Computed values

Compound, Space group, Functional, Remark, ΔHf [eV atom⁻¹]
PbP2O6F2, P-3, SevenNet-0+D3(BJ) (machine-learned potential), doubtful: it relaxed to a cell whose proportions differ from the given one's by over 8%, -1.98
Ba2CoAgN2, Pmmm, AM05, doubtful: it includes the strain energy of another functional's geometry, -0.37
Li2NbVSe4, P-6m2, r2SCAN meta-GGA, -, -1.15
TaBAsO, P4/nmm, vdW-DF-cx, doubtful: it includes the strain energy of another functional's geometry, -0.30